{"formula": "indium zinc oxide (amorphous, 1 In per 2 Zn)", "case": "Zn atom (bonded to 4 O at 1.94 to 2.02 Å), no defects, quench #5", "xc": "HSE06 on r2SCAN geometries", "remark": "such values missed their lab check; a learned potential made the glass", "⁶⁷Zn quadrupole coupling constant (C_Q) [MHz]": -14.2}
{"formula": "bixbyite indium sesquioxide", "sg": "Ia-3, No. 206", "case": "gold replacing indium (Au_{In}), 6-coordinate In site, mean In–O bond length 2.19 Å, spin-only moments 1 μB (charge +1) and 0 μB (charge 0), charge +1 in a higher-lying local minimum", "xc": "r2SCAN", "remark": "one charge is never the lowest (negative U)", "ΔQ (+1/0) [amu^½ Å]": 2.53, "peak atomic displacement for the +1/0 charge-state pair [Å]": 0.24}
{"formula": "alpha-aluminium oxide", "sg": "R-3c, No. 167", "case": "calcium–chlorine complex (Ca_{Al}–Cl_{O}), charge +2, spin 1, about C1 symmetry, nucleus: O with 4 Al at 1.87 to 2.24 Å and 1 O at 2.11 Å, with the most spin", "xc": "HSE06", "p-orbital spin population in the atom's PAW sphere [electrons]": 0.481}
{"formula": "non-crystalline GeSe2", "case": "reaction Ge-Se + H2O → Ge-OH + H-Se of one molecule with one Ge-Se bond, at one 2.4 Å bond picked for a low product, with the attacked Ge bonded to 4 Se, and the leaving Se to 1 Se and 1 Ge at an angle of 108° to the bond", "xc": "r2SCAN+rVV10", "remark": "this method missed its lab check on reaction energies; a learned potential made the glass", "energy change on reaction, starting from the free gas and the gas-free glass (negative when favoured) [eV]": -0.27}
{"formula": "Ta substituted at the Ni position in non-crystalline Ni55W45", "case": "unweighted average over sites", "xc": "r2SCAN", "remark": "a learned potential made the glass", "Bader charge on the Ta atom [e]": 1.01, "Bader atomic volume of Ta [Å3]": 13.2, "m_Ta [μB]": 0, "d_NN of Ta [Å]": 2.43}
{"formula": "hafnium zirconate", "sg": "Pc, No. 7", "case": "carbon–scandium complex (C_{O}–Sc_{Hf}), polar orthorhombic phase, Hf and Zr in alternate (001) planes, charge +1, on the O site with 2 Hf at 2.04 to 2.13 Å and 1 Zr at 2.17 Å, atom: O with 1 C at 1.44 Å, 1 Sc at 2.14 Å and 2 Zr at 2.15 to 2.49 Å, 1.4 Å from the defect", "xc": "HSE06 ΔSCF on r2SCAN geometries", "remark": "such values missed their lab check; the ground state's spin is unsure", "O 1s core-level shift relative to the same site in the perfect crystal [eV]": 1.73, "O 1s XPS chemical shift vs. the mean of all oxygen sites in the defect-free crystal [eV]": 1.49}
{"formula": "N-doped InSb (F-43m, 4.5×10²⁰ cm⁻³, 3.12% of Sb sites substituted)", "case": "periodic dopants (q = 0), undoped r2SCAN+rVV10 cell", "xc": "r2SCAN", "remark": "not checked against measurements", "average relative lattice constant change expected on relaxing the supercell [%]": -0.751, "linear lattice strain per unit dopant concentration [Å3]": -16.66, "calculated energy gap change attributable purely to doping-induced lattice strain [eV]": 0.137}
{"formula": "gaseous RuHCl2", "case": "name: dichlorohydridoruthenium", "xc": "G0W0@ωB97X-D3(BJ)//ωB97X-D3(BJ)", "remark": "not checked against measurements", "binding energy of occupied level 1, counted from the highest, with levels of like energy grouped [eV]": 10.2, "binding energy of occupied level 2, counted from the highest, with levels of like energy grouped [eV]": 10.5, "binding energy of occupied level 3, counted from the highest, with levels of like energy grouped [eV]": 11.0, "binding energy of occupied level 4, counted from the highest, with levels of like energy grouped [eV]": 11.6, "binding energy of occupied level 5, counted from the highest, with levels of like energy grouped [eV]": 11.7, "binding energy of occupied level 6, counted from the highest, with levels of like energy grouped [eV]": 12.3}
{"formula": "titanium monocarbide", "sg": "Fm-3m, No. 225", "case": "vacancy-assisted cadmium migration, substitutional on the C site, paired with V_C", "xc": "RPBE on r2SCAN geometries", "remark": "not checked against measurements", "solute–vacancy binding energy (positive = attractive) [eV]": 0.13}
{"formula": "amorphous In-Ga oxide (In:Ga = 1:5)", "case": "Ga atom (bonded to 4 O; 3.08 Å from the defect) at an O vacancy (charge +2; the missing O was bonded to 4 Ga; nearest metals Ga at 2.1 Å, Ga at 2.3 Å, Ga at 2.4 Å, Ga at 2.7 Å and Ga at 3.1 Å)", "xc": "LAK on r2SCAN geometries", "remark": "such values missed their lab check; a learned potential made the glass; includes a lasting rearrangement of the glass", "C_Q (e²qQ/h) of ⁷¹Ga [MHz]": 17.0}
{"formula": "the reaction Cu(P(CH3)3)Cp(g) + 1/3 NH3(g) → Cu(s) + CpH(g) + P(CH3)3(g) + 1/6 N2(g)", "xc": "r2SCAN+rVV10//rev-vdW-DF2", "remark": "this method missed its lab check, putting depositions too far uphill", "E_elec(products) − E_elec(reactants) [eV]": 0.02, "Gibbs free energy change at 200 °C for gaseous reactants and products each at 1 bar [eV]": -0.57, "Gibbs free energy change at 300 °C for gaseous reactants and products each at 1 bar [eV]": -0.67, "Gibbs free energy change at 400 °C for gaseous reactants and products each at 1 bar [eV]": -0.77}
{"formula": "rhombohedral yttrium oxide fluoride", "sg": "R-3m, No. 166", "case": "rhenium replacing yttrium (Re_{Y})", "xc": "HSE06", "d_NN(Re–O) at q = +4 [Å]": 1.74, "off-center distance of the Re dopant, charge state +4 [Å]": 0.28, "d_NN(Re–O) at q = +3 [Å]": 1.74, "off-center distance of the Re dopant, charge state +3 [Å]": 0.27, "d_NN(Re–O) at q = +2 [Å]": 1.85, "off-center distance of the Re dopant, charge state +2 [Å]": 0.25}
{"formula": "one H2 molecule interacting with a free-standing graphene sheet with a naphthalene-shaped ten-atom vacancy whose 8 edge atoms are each bonded to one H atom", "xc": "r2SCAN+rVV10", "remark": "r2SCAN+rVV10 missed its lab check on the few such cases measured", "energy of the penetration transition state with respect to the free gas [eV]": 0.064, "physisorption energy (negative if bound) [eV]": -0.053, "ΔE‡ for passage through the sheet from the physisorption well [eV]": 0.117}
{"formula": "SiClI3 on (110)-oriented tetragonal MoSi2 with a mixed Mo/Si terminating layer", "xc": "detailed balance with unit sticking on r2SCAN+rVV10//rev-vdW-DF2", "remark": "the same calculation in rev-vdW-DF2 missed its lab check on binding energies", "lg(k_des/s⁻¹) at T = 200 °C": -13.9, "lg(k_des/s⁻¹) at T = 300 °C": -8.5, "lg(k_des/s⁻¹) at T = 400 °C": -4.7}
{"formula": "baddeleyite-type hafnium dioxide", "case": "barium–fluorine complex (Ba_{Hf}–F_{O}), charge 0, spin 1/2, on the O site with 3 Hf at a mean 2.08 Å, about C1 symmetry, nucleus: Hf with 7 O at 2.00 to 2.76 Å, 2.76 Å from the atom with the most spin", "xc": "r2SCAN on HSE06 geometries", "remark": "this charge is never the stable one", "net spin within the atom's Voronoi cell [electrons]": -0.009}
{"formula": "H diffusion along the coincidence interface of Cu(111) with two sheets of graphene", "case": "12:13 surface unit cell match, twist angle 16.1°, graphene strain -1.5% and -1.5%", "xc": "r2SCAN+rVV10", "remark": "the same calculation in r2SCAN missed its lab check; an idealized interface", "diffusion activation energy along [-101], including any defect formation [eV]": 0.19, "diffusion activation energy along [1-21], including any defect formation [eV]": 0.19, "activation energy difference relative to bulk diffusion, along the easiest direction [eV]": -0.20, "effective boundary activation energy with segregation, Q_gb + E_seg, minus the bulk activation energy (lowest-Q direction) [eV]": -0.87}